According to rev-vdW-DF2, Ir(hfac)(CO)₂* → Ir(CO)₂* + hfac* on the Ir(211) surface (hfac: hexafluoroacetylacetonate) has an Ir-O bond length in the transition state (breaking bond) of 3.08 Å, a magnitude of the imaginary vibrational wavenumber at the saddle point, slab kept rigid of 49 1/cm, a net Bader charge of the adsorbate at the transition state of -0.76 e and a ZPE correction to E_a,fwd of 0.01 eV.